DFT results

Crystal & Case & Method & Remark & Result \\
\hline
SiHCl3* → SiHCl2* + Cl* on the Si-terminated tetragonal MoSi2(112) surface & - & rev-vdW-DF2 & this method missed its lab check & activation barrier from the adsorbed reactant 0.56 eV; energy of the transition state relative to the gas-phase reactant 0.17 eV \\
CH3N(C)CH2CNCH3* dissociation to CH3N(C)CH2CNCH2* + H* at the (111) surface of nickel & - & r2SCAN+rVV10//rev-vdW-DF2 & the same calculation in rev-vdW-DF2 missed its lab check & activation barrier from the adsorbed reactant 1.21 eV \\
N(CH3)3* → CH3N(CH2)CH3* + H* on Al/Ni-terminated NiAl(110) & - & r2SCAN+rVV10//rev-vdW-DF2 & the same calculation in rev-vdW-DF2 missed its lab check & activation barrier from the adsorbed reactant 1.23 eV; energy of the transition state relative to the gas-phase reactant 0.13 eV \\
H-loss step C2H5* → C2H4* + H* on the ScSi(010) slab (Sc/Si-terminated, bulk cell edges c < a < b) & - & r2SCAN+rVV10//rev-vdW-DF2 & the same calculation in rev-vdW-DF2 missed its lab check & activation barrier from the adsorbed reactant 0.96 eV \\
N(CH3)2* dissociation to CH3NCH2* + H* at the (321) surface of molybdenum & - & rev-vdW-DF2 & this method missed its lab check & activation barrier from the adsorbed reactant 0.49 eV \\
SiCl3N(CH3)2_ad → SiCl2N(CH3)2_ad + Cl_ad on δ-Ni2Si (100) (Ni-terminated, axes b < a < c) & - & RPBE//rev-vdW-DF2 & - & activation barrier from the adsorbed reactant 0.42 eV; energy of the transition state relative to the gas-phase reactant 0.46 eV \\
RhH(PF3)4* → Rh(PF3)4* + H* on Al/Rh-terminated RhAl(110) & - & optB88-vdW//rev-vdW-DF2 & the same calculation in rev-vdW-DF2 missed its lab check; further bonds break past the saddle & activation barrier from the adsorbed reactant 0.27 eV; energy of the transition state relative to the gas-phase reactant -0.51 eV \\
the reaction SiHCH3* → SiCH3* + H* on Ru(0001) & - & optB88-vdW//rev-vdW-DF2 & the same calculation in rev-vdW-DF2 missed its lab check; a bond is so stretched that an adsorbate may be little more than its pieces & activation barrier from the adsorbed reactant 0.15 eV \\
dissociation of adsorbed Al(N(CH3)2)2Cl into adsorbed Al(N(CH3)2)2 and Cl on Al-terminated Al3Ti(110) & - & RPBE//rev-vdW-DF2 & - & activation barrier from the adsorbed reactant 0.37 eV; energy of the transition state relative to the gas-phase reactant -0.94 eV \\
the reaction SiBr2N(CH3)2* → N(CH3)2* + SiBr2* on Si-terminated ZrSi2(021) (axes c < a < b) & - & rev-vdW-DF2 & this method missed its lab check & activation barrier from the adsorbed reactant 0.48 eV \\
reaction Al(Me-amd)(C2H5)* → Al(C2H5)* + Me-amd* on Al-terminated θ-CuAl2(001) & Me-amd: N,N'-dimethylacetamidinate & r2SCAN+rVV10//rev-vdW-DF2 & the same calculation in rev-vdW-DF2 missed its lab check; the saddle has no imaginary mode on a rigid slab; DFT didn't follow the whole path & activation barrier from the adsorbed reactant 0.85 eV \\
H loss from C6H6* to give H* and cyclic CCHCHCHCHCH* on Cu(111) & - & optB88-vdW//rev-vdW-DF2 & the same calculation in rev-vdW-DF2 missed its lab check & activation barrier from the adsorbed reactant 1.69 eV; energy of the transition state relative to the gas-phase reactant 1.01 eV \\
the reaction Nb(CH3)3* → Nb(CH3)2* + CH3* on Si-terminated NbSi2(10-12) & - & optB88-vdW//rev-vdW-DF2 & the same calculation in rev-vdW-DF2 missed its lab check; the surface itself rearranges; an earlier saddle may be higher; only an estimate, as no saddle converged & activation barrier from the adsorbed reactant 0.26 eV \\
the reaction Co(CH2CHCH2)(CO)2* → Co(CH2CHCH2)(CO)* + CO* on Co(0001) & - & RPBE//rev-vdW-DF2 & the saddle has no imaginary mode on a rigid slab & activation barrier from the adsorbed reactant 0.27 eV \\
C2H5* → C2H4* + H* on the Si-terminated CoSi2(111) surface & - & rev-vdW-DF2 & this method missed its lab check; the barrier may be too low, as DFT didn't follow the whole path & activation barrier from the adsorbed reactant 1.27 eV \\
reaction N2* → 2 N* on Si/Ti-terminated C54-TiSi2(131) (axes a < b < c) & - & r2SCAN+rVV10//rev-vdW-DF2 & the same calculation in rev-vdW-DF2 missed its lab check & activation barrier from the adsorbed reactant 0.65 eV; energy of the transition state relative to the gas-phase reactant -0.14 eV \\